Computed values

formula  theory  Eckart transmission coefficient for the highest-energy transition state at 100 °C  Eckart transmission coefficient for the highest-energy transition state at 200 °C  Eckart transmission coefficient for the highest-energy transition state at 300 °C  Eckart transmission coefficient for the highest-energy transition state at 400 °C
metathesis reaction MoF6 + AlH3 → MoHF5 + AlH2F in the gas phase  ωB97M-V//ωB97X-D3(BJ)  1  1  1  1